First-principles data

Compound & Symmetry & Case & Method & Remark & Result \\
\hline
cubic BN$_3$Zr$_4$ & Pm$\bar{3}$m, #221 & at p = 4 GPa & HSE06 & - & D(E) averaged from about 0.2 eV below to about 0.2 eV above E$_F$ 0.269 states/eV per atom \\
hexagonal CrNi$_3$ & P6$_3$/mmc, #194 & - & PBEsol & not the ground state & net magnetic moment μ 0.50 μB/atom \\
Cd8SeTe7 & Fmm2 & - & Stillinger-Weber (force field) & - & average volume per atom 33.1 Å^3/atom \\
orthorhombic CoNiSi$_4$ & Pmmn, #59 & +3% biaxial strain parallel to (100) & PBEsol & - & D(E) averaged from about 0.4 eV below to about 0.4 eV above E$_F$ 0.219 states/eV per atom; average in-plane normal stress (+ tensile, − compressive) 8.603 GPa \\
CH4N2S & P-421m & - & LDA & - & electron effective mass m* 1.63 m_e \\
monoclinic Co$_2$Cu$_3$Pt$_2$ & C2/m, #12 & +1.5% biaxial strain parallel to (001) & PBEsol+DMFT & - & largest long-lived d-shell local moment in the paramagnetic state 1.455 μB; maximum equal-time d-shell moment 1.808 μB; mass enhancement factor 5.344 \\
tetragonal Al$_3$Co$_6$Hf$_2$Mo & P4/mmm, #123 & +3.6% biaxial strain parallel to (001) & BEEF-vdW & - & D(E) averaged from about 0.4 eV below to about 0.4 eV above E$_F$ 0.652 states/eV per atom; spin polarization P close to the Fermi level 7.20 %; maximum site-projected spin moment 1.192 μB \\
MoCr2Ge & Ama2 & - & PBEsol & - & average volume per atom 12.8 Å^3/atom \\
rhombohedral Al$_3$In$_4$N$_2$Sb$_5$ & R3m, #160 & - & MS0 & - & D(E) averaged from about 0.4 eV below to about 0.4 eV above E$_F$ 0.121 states/eV per atom \\
orthorhombic C$_2$H$_6$Br$_5$SeTa & Cmc2$_1$, #36 & - & LDA & doubtful: it includes the strain energy of another functional's geometry & formation energy -0.62 eV atom⁻¹ \\
orthorhombic GeSe & - & - & r²SCAN & - & electron effective mass m* 0.25 m_e \\
orthorhombic FeSe$_2$Tl$_2$ & Ibam, #72 & - & r2SCAN+rVV10 & not the ground state; doubtful: it includes the strain energy of another functional's geometry & formation energy -0.38 eV atom⁻¹ \\
monoclinic As$_4$BaFe$_2$O$_{14}$ & C2/c, #15 & - & r²SCAN & not the ground state & maximum site-projected spin moment 4.188 μB \\
GeC & P3m1 & -3% biaxial strain in the (0001) plane & r2SCAN+rVV10 & - & average volume per atom 12.0 Å^3/atom \\
ScAuAl & P-62c & -1.6% biaxial strain in the (10-10) plane & HSE06 & - & average volume per atom 18.2 Å^3/atom \\
monoclinic Al$_3$InLa$_4$Zn$_4$ & Pm, #6 & - & PBEsol & - & average volume per atom 22.8 Å^3/atom \\
cubic Hf$_{6}$TlGaN & F-43m & - & PBEsol & - & average volume per atom 18.5 Å^3/atom \\
tetragonal Al$_3$Fe$_4$Mn & P4/mmm, #123 & +2% uniaxial deformation along [001] & PBEsol & doubtful & strain energy E$_s$ 2.951 meV atom⁻¹ \\
rhombohedral FSiSr & R$\bar{3}$m, #166 & - & HSE06 & - & computed lowest direct bandgap 1.860 eV; shear modulus (VRH average) 41.45 GPa; Young's modulus E in the Hill approximation 102.2 GPa; polycrystalline Poisson's ratio ν (Hill average) 0.233; longitudinal sound speed in the polycrystalline material 5.673 km s⁻¹; aggregate shear-wave velocity V$_S$ 3.346 km s⁻¹ \\
Sc4Au3Zn & P4/mmm & - & BEEF-vdW & - & softest optical mode frequency at q = 0 (negative if unstable) 45.62 1/cm \\
Ti4VGe3 & I4/mcm & +2.4% uniaxial strain along [110] & N12 & - & computed band gap 0.00 eV \\
Ca2ScNbO6 & Fm-3m & on the lattice of Sr2ScNbO6 & LDA & - & computed band gap 2.73 eV \\
TiSn2Pt2Se10 & C2/m & at 1.5 GPa & OFR2 & - & D(E) averaged from about 0.4 eV below to about 0.4 eV above E$_F$ 0.188 states/eV per atom \\
tetragonal Al$_2$Fe$_2$Ir$_2$MnTi & P$\bar{4}$m2, #115 & ordering with P$\bar{4}$m2 symmetry, 100% of pairs unlike & rMS-RPBEl & - & net magnetic moment μ 0.38 μB/atom \\